Computed values

transition-state theory on rev-vdW-DF2//r2SCAN+rVV10 (no better than guessing on published processes) run on bare Mo(110) surface versus an amorphous Si3N4 surface with 4.3 NH2 per nm² and 4.3 NH per nm², initial uptake of Mo(C6H6)2 after the inhibitor (dimethylamino)trimethylsilane (100 Pa; a full layer wherever it stays), precursor at 10 Pa (remark: this method missed its lab check on sticking probabilities; first steps on ideal surfaces, not a film's selectivity; one patch of a glass that a learned potential made; the limits are for a further step that takes 1 s or no time; the slab has a lower form; this approach missed its lab check on selectivity; uptake on Mo(110) is rough; uptake on Si3N4 may be too low) finished: lower bound on the base-10 logarithm of the uptake rate on Mo(110) relative to Si3N4 at 150 °C = 8.8, lower bound on the base-10 logarithm of the uptake rate on Mo(110) relative to Si3N4 at 250 °C = 7.1, lower bound on the base-10 logarithm of the uptake rate on Mo(110) relative to Si3N4 at 350 °C = 6.0, log10(uptake rate on Mo(110) / uptake rate on Si3N4) at 150 °C, upper limit = 12.3, log10(uptake rate on Mo(110) / uptake rate on Si3N4) at 250 °C, upper limit = 9.9, log10(uptake rate on Mo(110) / uptake rate on Si3N4) at 350 °C, upper limit = 8.2